According to r2SCAN+U, triclinic Mn3Cr2Ti(PO4)6 in P1 has a bulk modulus K of 138 GPa.

According to r²SCAN, TiV6Mo2 in C2/m has an ωp of 4.05 eV, a root-mean-square Fermi velocity of 2.72 ×10⁵ m/s, a λ × ρ0 of 8.76 ×10⁻¹⁶ Ω m², a ħω_p,min of 2.86 eV, a highest plasma frequency ωp in any direction of 5.57 eV and a resistivity–mean free path product along the best axis of 4.78 ×10⁻¹⁶ Ω m².

According to r2SCAN+U, monoclinic AgMnP2O7 in P21/c has an average Bader volume of Ag of 19.4 Å3, an average Bader volume of Mn of 7.8 Å3, an average Bader volume of P of 2.8 Å3 and an average Bader volume of O of 14.1 Å3.

According to r²SCAN, tetragonal SrYZn2 in P4/mmm has an interband contribution to ε2 at 0.5 eV of 43, an interband contribution to ε2 at 0.75 eV of 46, an interband contribution to ε2 at 1 eV of 22, an interband contribution to ε2 at 1.25 eV of 14, an interband contribution to ε2 at 1.5 eV of 13 and an interband contribution to ε2 at 2 eV of 13.

At the r²SCAN level, Nb2Co3Si in P63/mmc shows an average Bader volume of Nb of 13.3 Å3, an average Bader volume of Co of 12.1 Å3 and an average Bader volume of Si of 12.6 Å3.

At the r²SCAN level, trigonal K3AcOs2O9 in P-3m1 shows an Os spin moment magnitude (with SOC) of 0.33 μ_B.

At the r²SCAN level, Mg2Ir5B2P in P4/mbm shows an optical reflectivity R at 450 nm of 47 %, an optical reflectivity R at 550 nm of 46 %, an optical reflectivity R at 633 nm of 45 % and an optical reflectivity R at 650 nm of 45 %.

At the r2SCAN+U level, orthorhombic Cu3FeO6 in Cmmm shows a per-atom electron population of the occupied Cu(3d) states of 9.0, a centre of gravity of the occupied Cu 3d states with respect to the top of the valence band of -4.63 eV, a per-atom electron population of the occupied Fe(3d) states of 5.6, a centre of gravity of the occupied Fe 3d states with respect to the top of the valence band of -6.07 eV, a per-atom electron population of the occupied O(2p) states of 5.0 and a centre of gravity of the occupied O 2p states with respect to the top of the valence band of -3.15 eV.